Computed values

Crystal	Symmetry	System	Method	Result
L12 Ir3V	-	-	SG4	calculated VBM–CBM gap 0.00 eV
AsAu2InS4	No. 1	under 6 GPa	GGA-PBEsol	calculated min. direct gap 0.671 eV